Within DFT-LDA, SnCd₃Zn₂O₆ [No. 156] is found to have a calculated E_gap of 0.00 eV.